TaRu3 (No. 221), +1% uniaxial strain along [110] by r²SCAN -> mean atomic volume 14.6 Å³/atom
NaYAsBr (No. 160), -2% biaxial strain in the (0001) plane by DFT-LDA -> mean atomic volume 24.7 Å³/atom
MgCd3S2Se2 (No. 8) by GGA-PBEsol -> mean atomic volume 25.9 Å³/atom
BaSrOSe (No. 123), at 4 GPa by MS2 -> mean atomic volume 25.4 Å³/atom